Calculated properties

Compound & Symmetry & Case & Theory & Remark & Result \\
\hline
single oxygen adatom supported on monolayer PtSe$_2$ in the 1T phase & - & - & r²SCAN+rVV10 & - & d$_{min}$(adatom–Se) at the saddle point of the lowest-energy hopping path 1.86 Å; elevation above the unadsorbed surface's outermost atom at the activated state of the easiest hop 1.16 Å; net atomic charge from Bader analysis at the saddle of the easiest hop -0.89 e; magnitude of the adatom's Hirshfeld spin moment at the transition state of the lowest-barrier hop 0.03 μ_B \\
β-Si3N4(10-10) with 4.5 NH2 and 4.5 NH per nm² & - & gain peak (mostly the antisymmetric C-H stretch of CH3 bonded to Si) in the infrared difference spectrum (after less before, reacting groups only, field normal to the surface, 20 cm-1 line width) of the step N-H* + SiMe3(NMe2) → N-SiMe3* + HNMe2, 1.3 nm² cell & r²SCAN+rVV10 & such values missed their lab check in r2SCAN+rVV10; the product may have lower forms & ω$_{harm}$ 3086 cm-1 \\
wurtzite ZnO(10-10) face after fluorination to 11.9 F atoms per nm² & - & surface O atom (bonded to Zn, and to Mo of the adsorbate; 0.9 Å above the adsorbate-free surface's top heavy atom) beside intact adsorbed MoF6, coverage = 0.75/nm2 & r²SCAN ΔSCF on r²SCAN+rVV10 geometries & its lab check passed, but had no case like this; the surface is metastable, as it has a lower form; partly dissociated, with a bond stretched by over 18%; at best metastable, as a reacted form is lower; a bond of the surface opens; less sure, as electrons probably drifted into a level that the hole pulls down & binding energy E$_b$ of the oxygen 1s level with respect to the vacuum level of the surface without adsorbates (calibrated to one measured line) 538.52 eV; O 1s BE shift from the substrate signal 1.35 eV; final-state contribution to the O 1s core-level shift relative to the substrate peak 0.16 eV \\
interfacial Zr at coincident Mo(110)/Ru(0001) & - & areal solute density 1/1.05 nm⁻², commensurate 15:16 surface cells, θ = 24.7°, ε(Ru) = 3%, 0.9% & r2SCAN & this method missed its lab check; an idealized interface, with no sites tried inside the Ru & Rice-Wang change in cleavage work per impurity atom (negative when embrittling), impurity left on the Ru side of the cleaved interface -0.39 eV; change in the Griffith work of interfacial separation due to the solute (solute on the Ru fracture surface) -0.06 J/m² \\
Si–O bond cleavage of Si(C$_2$H$_5$)(CH$_3$)$_2$–OSiH$_3$ by HF together with H$_3$O⁺ in aqueous solution (cluster model of a silylated oxide or low-k dielectric film) & - & with 3 extra waters treated explicitly, 1 mol L⁻¹ preassembled etchant, direct pathway involving no adduct & ωB97M-V/SMD//B3LYP-D4 & this method missed its lab check; the change with temperature is unreliable & maximum Gibbs energy rise from the reactants or any minimum to a later transition state at 80 °C 89.5 kJ/mol; log10 of the per-bond transition state theory rate in s⁻¹ at 80 °C with 1 M preformed etchant complex -0.4 \\
argutite (GeO$_2$) & - & Ni incorporated on the Ge sublattice, charge -2, spin 1, about D2h symmetry, nucleus: O with 2 Ge at 1.81 Å and 1 Ni at 1.99 Å, 1.99 Å from the atom with the most spin, mean of 4 alike & r²SCAN on HSE06 geometries & the sign means little, as η is near 1 & nuclear quadrupole coupling constant of ¹⁷O -6.99 MHz \\
TiTaN2 & I41/amd & Rh on Ta's site, an ordered alloy & PBEsol on r²SCAN geometries & not checked against measurements & solution energy of Rh relative to bulk Rh and bulk Ta 3.69 eV \\
Al substituting for Hf at the (100) twin boundary in monoclinic HfO$_2$ & - & Hf-site substitution at 1.1 Å from the boundary plane, charge -1, 1.10 nm² per solute atom & r2SCAN & not checked against measurements; no finite-size charge correction & ΔE$_{seg}$ from a substitutional site in bulk HfO$_2$ (negative = attractive) -0.06 eV \\